Calculations on a sheet of SnI2 (on the lattice of PbI2) with DFT-PBE yield an E_vac − E_CBM of 3.92 eV.